InNaSe2 in R-3m | r2SCAN+rVV10 | calculated band gap Eg: 1.46 eV
Ba8C8F16O24TcZn7 in Pm | r²SCAN | shear modulus: 31 GPa | Young's modulus E: 81 GPa
B2CNi2Tb in I4/mmm, (213) surface, nonmagnetic calculation | r²SCAN | work function: 3.69 eV
KS2Zr in R-3m | r2SCAN+rVV10 | surface energy weighted by Wulff facet area fractions: 0.50 J m⁻² | percentage of total facet area from the dominant form in the equilibrium morphology: 92 % | flatness of the equilibrium crystal shape: 1 | equilibrium crystal shape (ECS) elongation: 1.09 | sphericity Ψ of the equilibrium particle shape: 0.83 | E_form (5 nm NP): -1.682 eV per atom